Within rev-vdW-DF2, 3L-MoS2 with AbA/CaC/AbA stacking order (registry given bottom first, anions in caps, symmetric dual-gate FET doping, electronic T = 300 K, frozen ions) (remark: not checked against measurements; rough if the carriers fill a light pocket) is found to have an EF − E_VBM at a hole doping of 3×10¹³ cm⁻² of -83 meV, an EF − E_VBM at a hole doping of 1×10¹³ cm⁻² of -16 meV, an EF − E_VBM at a hole doping of 0.3×10¹³ cm⁻² of 25 meV, an electron chemical potential referenced to the conduction band minimum (CBM) at n2D = 0.3×10¹³ cm⁻² of -76 meV, an electron chemical potential referenced to the conduction band minimum (CBM) at n2D = 1×10¹³ cm⁻² of -43 meV and an electron chemical potential referenced to the conduction band minimum (CBM) at n2D = 3×10¹³ cm⁻² of -10 meV. an antiparallel bilayer of HfSe2 in AbC AcB stacking (sites lettered from the bottom, anions in capitals, doped by two symmetric gates, carriers at 300 K, atoms held fixed) was studied in rev-vdW-DF2 (remark: not checked against measurements; rough if the carriers fill a light pocket), where its EF − E_VBM at a hole doping of 3×10¹³ cm⁻² equals -123 meV, its EF − E_VBM at a hole doping of 1×10¹³ cm⁻² equals -43 meV, its EF − E_VBM at a hole doping of 0.3×10¹³ cm⁻² equals 11 meV, its electron chemical potential referenced to the conduction band minimum (CBM) at n2D = 0.3×10¹³ cm⁻² equals -56 meV, its electron chemical potential referenced to the conduction band minimum (CBM) at n2D = 1×10¹³ cm⁻² equals -25 meV and its electron chemical potential referenced to the conduction band minimum (CBM) at n2D = 3×10¹³ cm⁻² equals 10 meV. Within rev-vdW-DF2 with spin-orbit coupling, a 4-layer stack of H-MoTe2 in AbA BcB AbA BcB stacking (sites lettered from the bottom, anions in capitals, doped by two symmetric gates, carriers at 300 K, atoms held fixed) (remark: not checked against measurements; rough if the carriers fill a light pocket) is found to have an EF − E_VBM at a hole doping of 3×10¹³ cm⁻² of -29 meV, an EF − E_VBM at a hole doping of 1×10¹³ cm⁻² of 10 meV, an EF − E_VBM at a hole doping of 0.3×10¹³ cm⁻² of 44 meV, an electron chemical potential referenced to the conduction band minimum (CBM) at n2D = 0.3×10¹³ cm⁻² of -63 meV, an electron chemical potential referenced to the conduction band minimum (CBM) at n2D = 1×10¹³ cm⁻² of -30 meV and an electron chemical potential referenced to the conduction band minimum (CBM) at n2D = 3×10¹³ cm⁻² of 4 meV. a 4-layer stack of BN in Ab Bc Ca Ab stacking (sites lettered from the bottom, anions in capitals, doped by two symmetric gates, carriers at 300 K, atoms held fixed) was studied in rev-vdW-DF2 (remark: not checked against measurements; rough if the carriers fill a light pocket), where its EF − E_VBM at a hole doping of 3×10¹³ cm⁻² equals -1 meV, its EF − E_VBM at a hole doping of 1×10¹³ cm⁻² equals 26 meV and its EF − E_VBM at a hole doping of 0.3×10¹³ cm⁻² equals 53 meV.